Computed values

crystal  space group  case  theory  result
MgYAg2  P63/mmc  on the lattice of MgYCu2  SOGGA11  electronic DOS in a window of about ±0.2 eV centered on the Fermi energy 0.666 states/eV per atom
Ge6 Mo1 Ti2  C222  -  LDA (VWN)  electronic DOS in a window of about ±0.2 eV centered on the Fermi energy 0.341 states/eV per atom
Al3 Ce1 In5 Pd2  Cm  ε_biax = -1.5% in the (100) plane  HSE  calculated energy gap 0.00 eV
Cd1 Hf1 O6 Sc2  P-6m2  -  SevenNet-l3i5 (machine-learned potential)  formation enthalpy -2.72 eV atom⁻¹
C2H12Ga2N2  P2_1/c  pressure: 8 GPa  DSH  calculated energy gap 6.70 eV
SiNbO4  I-4m2  -  GGA-PBEsol  electronic DOS in a window of about ±0.2 eV centered on the Fermi energy 0.564 states/eV per atom
CdGe2  R-3m  on the lattice of MgGe2  r²SCAN-L  electronic DOS in a window of about ±0.2 eV centered on the Fermi energy 0.287 states/eV per atom; avg. Fermi velocity v_F 9.898 10⁵ m/s
ordered OsSbTe0.5S0.5  P-1  [010] axis strained uniaxially by -3.6%  r²SCAN  a-axis lattice constant 6.436 Å; lattice parameter b 6.243 Å; lattice constant c 6.505 Å; volumetric mass density 10.71 g/cm^3; mean NN distance 2.496 Å; minimum first-shell distance around Os 2.349 Å